Task: estimate the ωB97M-V//ωB97X-D3(BJ) result for the gas-phase ion-pair formation e⁻ + IrMe(CO) → Ir(CO)⁺ + CH3⁻ + e⁻ (remark: not checked against measurements; unsure, as CCSD(T) disagrees; includes a large, rough spin-orbit shift).
Answer: thermochemical reaction threshold ΔE(0 K) 10.60 eV